Calculated properties

compound; symmetry; method; electron effective mass in the ab plane [m₀]; conduction-band effective mass along c [m₀]
rhombohedral BaMn2(PO4)2; R-3, No. 148; r2SCAN+U; 0.48; 0.52